NH2/NH-terminated amorphous Si3N4 (4.3 NH2/nm², 4.3 NH/nm²), reaction [C3H4F3S]* + MoO2Cl2 → Cl* + [C3H4F3S]MoO2Cl at a full inhibitor layer of CF3C2H4SH (bound by CF3C2H4SH + NH2* → C3H4SF3* + NH3; 3.4 per nm²), 1.16 nm² supercell / rev-vdW-DF2//r²SCAN+rVV10 (remark: not checked against measurements; its edge-sharing tetrahedra may be unusually reactive; one patch of a glass that a learned potential made; the slab has a lower form) / reaction energy (from the separated reactants to the adsorbed products) -0.57 eV / reaction energy (from the separated reactants to the separated products) 0.26 eV
reaction AlCpCl2* → AlCpCl* + Cl* on Al-terminated θ-CuAl2(001) / optB88-vdW//rev-vdW-DF2 (remark: this method puts whole depositions too far uphill) / reaction energy (each species adsorbed separately) 0.15 eV
*CH3CH → *CH3C + *H over Pt(111) / r²SCAN+rVV10//rev-vdW-DF2 (remark: not checked against measurements) / reaction energy (each species adsorbed separately) -0.95 eV
dissociation of adsorbed cyclo[CCH(O)CH2CH2CCHCH2CH2] into cyclo[CCH(O)CH2CH2CCHCH2CH]* and H* on Ru(0001) / r²SCAN+rVV10//rev-vdW-DF2 (remark: not checked against measurements) / reaction energy (each species adsorbed separately) -0.29 eV